First-principles data

compound & symmetry & system & functional & remark & result \\
\hline
Ni2YGe(10-10) slab & P63/mmc & 10.5 Å thick layer & HSE06 hybrid DFT & - & calculated electronic band gap 0.00 eV \\
V2Hf2C3N & Pmmm & neutral interstitial hydrogen (H_i), pure-element reservoirs, 32-atom supercell & vdW-DF-cx & doubtful: it includes the strain energy of another functional's geometry & defect formation energy 1.21 eV \\
Mo3BaSe3(10-10) slab & P63/m & 7.7 Å thick layer & HSE06 hybrid DFT & - & D(E) averaged from about 0.2 eV below to about 0.2 eV above EF 0.222 states/eV per atom \\
Ni2Co3Ru5 & Amm2 & - & SevenNet-l3i5 (machine-learned potential) & - & Hill shear modulus 80.88 GPa; Young's modulus E in the Hill approximation 219.2 GPa; highest Γ-point phonon frequency of the simulation cell 299.3 1/cm; energy relative to the composition-weighted average of NiRu4 and NiCo4 in their I4/mmm forms 43.42 meV atom⁻¹; Poisson's ratio (Voigt–Reuss–Hill average) 0.355; vL (polycrystal) 5.839 km s⁻¹ \\